Computed values

formula	symmetry	case	observed	theory	remark	calculated E$_{gap}$ [eV]
orthorhombic SrPdIn$_4$	Cmcm, no. 63	-	-	SOGGA11	-	0.00
Cs5CuSb2	R-3m	(10-10) surface, 9.2 Å film	-	r2SCAN	doubtful: the gap is so narrow that the bands may be crossed or inverted	0.09
rhombohedral HfS$_2$	R$\bar{3}$m, no. 166	nanosheet, 2 layers	HfS2 (P-3m1): band gap 1.96 eV (n-type)	evGW0@PBEsol	-	2.42
AlSn$_4$	-	(001) surface slab, about 13 Å thick, with In for the outermost Sn	-	r2SCAN	-	0.00
monoclinic ordered SrNiSn$_{0.5}$Ge$_{1.5}$	Cm, no. 8	-	-	HSEsol	-	0.00
Y4SeS2	R-3m	(10-11) surface, 10.0 Å film	-	r2SCAN	-	0.00
SrSiAs2	I-42d	(110) surface, 12.6 Å film	-	MS2	-	1.32
orthorhombic SrMg$_4$Ga$_2$	Cmmm, no. 65	-	-	MS0	-	0.00
monoclinic ordered KIn$_{0.5}$Ga$_{0.5}$S$_2$	Pc, no. 7	-	-	PBEsol	-	2.32
cubic PdAl$_2$(110) surface	Fm$\bar{3}$m, no. 225	10.4 Å film	-	HSE06	-	0.00
VW	Fd-3m	-	-	AM05	-	0.00
CaAg2In	-	(10-10) film, about 8 Å thick (on the ordered crystal's own axes), with Cu for the outermost Ag	-	HISS	-	0.00
PbCdSTe	R3m	(11-20) surface, 8.4 Å film	-	r2SCAN	-	1.50
DyS	-	(110) surface slab, about 8 Å thick, with Y for the outermost Dy	-	PBEsol	-	0.00
monoclinic RbTlS(110) surface	C2/m, no. 12	4.2 Å film	-	HSE06	-	2.45
tetragonal LaAg$_2$Sn$_2$(100) surface	I4/mmm, no. 139	9.0 Å film	-	HSE06	-	0.00
IrRhZnSn	-	(110) surface slab, about 9 Å thick, with Co for the outermost Ir	-	r2SCAN	-	0.00
monoclinic HgTe	C2, no. 5	-	HgTe (phase not stated): band gap 0.0 eV (zero-gap material)	r2SCAN	-	0.50
rhombohedral Ta$_2$Nb$_5$(10$\bar{1}$1) surface	R$\bar{3}$m, no. 166	7.9 Å film	-	PBEsol+DMFT	-	0.00
HfZrN2O	I4mm	-	-	r2SCAN	-	2.17
Ag$_2$AlF$_5$	-	(010) surface slab, about 14 Å thick (on the ordered crystal's own axes)	-	PBEsol	-	0.91
tetragonal CaScSe$_2$(100) surface	P4/nmm, no. 129	6.0 Å film	-	HSE06	-	0.00
orthorhombic Ag$_6$Cu	Immm, no. 71	-	-	HSE06	-	0.00
orthorhombic AuIn(001) surface	Cmcm, no. 63	10.7 Å film	bulk AuIn (phase not stated): band gap 0 eV (a metal, no gap)	HSE06	-	0.00